DFT (r2SCAN) gives cadmium telluride [F-43m] (in shear on (001) along [100], other stresses relaxed) a strain energy (at 21% shear strain) of 98.2 meV/atom, a strain energy (at 24.5% shear strain) of 137.9 meV/atom, a strain energy (at 25.8% shear strain) of 155.6 meV/atom, a strain energy (at 26.5% shear strain) of 171.8 meV/atom, a strain energy (at 26.9% shear strain) of 179.8 meV/atom and a strain energy (at 27.4% shear strain) of 197.4 meV/atom.